Within r2SCAN+rVV10, (dimethylamino)dimethyl(octyl)silane adsorbed on methylated a-SiO$_2$ (SiOCH model) with 2.8 Si-CH$_3$ and 1.4 OH per nm² (2.90 nm² periodic slab model) (remark: not checked against measurements; one patch of a glass that a learned potential made; the slab may have a lower form) is found to have an adsorption energy for molecular (undissociated) adsorption, negative if favorable of -1.12 eV.

Within optB88-vdW//r2SCAN+rVV10, (cyclopentadienyl)tris(dimethylamido)hafnium adsorbed on a full inhibitor layer of 1,3-dimethylimidazol-2-ylidene (bound by IMe → C5H7N2* + ½ H2; 3.8 per nm²), less one molecule per cell, on clean Ru(0001) surface (1.57 nm² periodic slab model) (remark: not checked against measurements) is found to have an adsorption energy for molecular (undissociated) adsorption, negative if favorable of -1.31 eV.

Within r2SCAN+rVV10, (cyclopentadienyl)tris(dimethylamido)hafnium adsorbed on a full inhibitor layer of methanesulfonic acid (bound by MeSO3H → CH3SO3* + ½ H2; 6.1 per nm²), less one molecule per cell, on clean W(110) surface (1.48 nm² periodic slab model) (remark: not checked against measurements) is found to have an adsorption energy for molecular (undissociated) adsorption, negative if favorable of -0.87 eV.

Tetrakis(dimethylamido)hafnium adsorbed on a full inhibitor layer of butanethiol (bound by BuSH → C4H9S* + ½ H2; 5.9 per nm²), less one molecule per cell, on clean Mo(110) surface (1.54 nm² periodic slab model) was studied in optB88-vdW//r2SCAN+rVV10 (remark: not checked against measurements), where its adsorption energy for molecular (undissociated) adsorption, negative if favorable equals -0.80 eV.

Within optB88-vdW//r2SCAN+rVV10, (dimethylamino)dimethyl(octyl)silane adsorbed on a-Al$_2$O$_3$ with an OH site density of 7.2 sites/nm² (2.22 nm² periodic slab model) (remark: not checked against measurements; crowded by its periodic images; one patch of a glass that a learned potential made; the slab has a lower form) is found to have an adsorption energy for molecular (undissociated) adsorption, negative if favorable of -2.00 eV.

Within optB88-vdW//r2SCAN+rVV10, MoO2Cl2 adsorbed on a full inhibitor layer of benzoic acid (bound by PhCOOH + NH2* → C7H5O2* + NH3; 4.3 per nm²) on a-Si$_3$N$_4$ with an areal density of 4.3 per nm² for NH$_2$ and 4.3 per nm² for NH (1.16 nm² periodic slab model) (remark: not checked against measurements; one patch of a glass that a learned potential made; the slab has a lower form) is found to have an adsorption energy for molecular (undissociated) adsorption, negative if favorable of -0.51 eV.

Within ωB97M-V//r2SCAN+rVV10, tetrakis(tert-butoxo)hafnium adsorbed on a full inhibitor layer of butylphosphonic acid (bound by BuPO3H2 + OH* → PC4H10O3* + H2O; 3.3 per nm²) on amorphous HfO2 with 6.7 OH per nm² (1.19 nm² cell) (remark: not checked against measurements; crowded by its periodic images; one patch of a glass that a learned potential made) is found to have an adsorption energy for molecular (undissociated) adsorption, negative if favorable of -1.15 eV.

Within r2SCAN+rVV10, bis(ethylcyclopentadienyl)ruthenium adsorbed on a full inhibitor layer of benzenethiol (bound by PhSH → C6H5S* + ½ H2; 2.8 per nm²) on bare TiN(100) (1.78 nm² cell) (remark: not checked against measurements) is found to have an adsorption energy for molecular (undissociated) adsorption, negative if favorable of -0.81 eV.

RuO4 adsorbed on a full inhibitor layer of HCOOH (bound by HCOOH → CHO2* + ½ H2; 6.7 per nm²) on bare Cu(111) (1.48 nm² cell) was studied in optB88-vdW//r2SCAN+rVV10 (remark: not checked against measurements; the inhibitors move aside, over an unknown barrier), where its adsorption energy for molecular (undissociated) adsorption, negative if favorable equals -1.10 eV.

Within r2SCAN+rVV10, butanethiol adsorbed on Si(100)-2×1 fully covered by H–Si–Si–NH$_2$ dimers with the same orientation along the row (1.18 nm² periodic slab model) (remark: not checked against measurements) is found to have an adsorption energy for molecular (undissociated) adsorption, negative if favorable of -0.54 eV.